Calculated properties

r2SCAN predicts that AgAl (R-3m) has an intraband plasma frequency of 7.47 eV, an RMS Fermi velocity of 11.5 ×10⁵ m/s, a ρλ of 10.7 ×10⁻¹⁶ Ω m², a minimum plasma frequency of 7.27 eV, an ωp,max of 7.56 eV and a resistivity scaling figure of merit ρλ for the best axis of 10.5 ×10⁻¹⁶ Ω m². r2SCAN gives Sr2NiZn6 (P-3m1, No. 164) an abs(CQ) for Ni of 3.28 MHz, a Ni NQR frequency ν_NQR (highest line) of 1.64 MHz, a Vzz at the Zn nucleus of -3.50 ×10²¹ V/m², an asymmetry parameter η of the Zn EFG tensor of 0.25, an abs(CQ) for Zn of 10.3 MHz and a Zn NQR frequency ν_NQR (highest line) of 3.06 MHz. r²SCAN+rVV10 predicts that CaLa2YBi4 (P2/m, No. 10) has an Y–Bi nearest-neighbor distance of 3.19 angstrom, a Ca–Bi nearest-neighbor distance of 3.23 angstrom and a La–Bi nearest-neighbor distance of 3.27 angstrom. r²SCAN+rVV10 predicts that zinc gallium telluride (I-42m, No. 121) has an average Bader charge of Zn of 0.55 e, an average Bader charge of Ga of 0.69 e and an average Bader charge of Te of -0.48 e. r2SCAN predicts that Sr2RhPt3Zn4 (P-4m2, No. 115) has a ΔEf of -0.69 eV atom⁻¹. r²SCAN+rVV10 gives Ag2Al2Te3Se (C2) an elastic constant C44 of 22.3 GPa, an elastic constant C55 of 14.6 GPa, an elastic constant C66 of 24.1 GPa, an elastic constant C15 of -7.7 GPa, an elastic constant C25 of 1.4 GPa and an elastic constant C35 of 4.7 GPa. r2SCAN gives Ti3Ga2Sn (Cmmm, No. 65) an average Bader charge of Ti of 0.91 e, an average Bader charge of Ga of -0.85 e and an average Bader charge of Sn of -1.02 e. HSE06 predicts that PdIBr4 (P-1, No. 2) has a theoretical band gap of 1.18 eV. r2SCAN gives YCu4Zn (F-43m) an Y 4d orbital occupancy per atom of 2.7, an yttrium 4d band centre (filled states only, Fermi level at zero) of -2.81 eV, a Cu 3d orbital occupancy per atom of 9.7, a copper 3d band centre (filled states only, Fermi level at zero) of -3.19 eV, a Zn 3d orbital occupancy per atom of 10 and a zinc 3d band centre (filled states only, Fermi level at zero) of -7.39 eV. HSE06 predicts that Mn3O2(BO3) (P2/m) has a max. abs. magnetic moment per Mn atom (within atomic spheres) of 4.23 μB. r²SCAN+U gives potassium manganese phosphate (P-1, No. 2) a shear modulus of elasticity of 17.3 GPa, a modulus of elasticity of 44.3 GPa, a Poisson's ratio σ of 0.28, a mass per unit volume of 2.99 g cm⁻³, a bulk modulus of 30.7 GPa and a universal anisotropy index A^U of 0.86. In the lab, KMnPO4 (phase not stated) shows a density of 3.2 g/cm³ (single crystal, 293 K). r2SCAN gives BaSb2B2O7 (R32) an in-plane (ab) hole effective mass of 1.1 m₀ and a mh* (∥ c) of 2.0 m₀.